With HSE, we obtain for BaCaAu2Bi2 in P-3m1, #164 (on the lattice of BaCaAu2Sb2) a density of states within about 0.2 eV of the Fermi energy of 0.038 states/eV per atom. Calculations on Bi2STeCl2 in P3m1, #156 (+2% uniaxial strain along [0001]) with HSE06+D3 yield a V/N of 31.7 Å^3/atom. With r²SCAN, we obtain for AcY2Tl3Te6 in C2/m, #12 a CBM effective mass of 0.62 m_0. Calculations on Y4Bi3Sb in Cmmm, #65 with PET-OMat-S (machine-learned potential) (remark: without LO-TO splitting) yield a top zone-centre optical mode of 165 1/cm.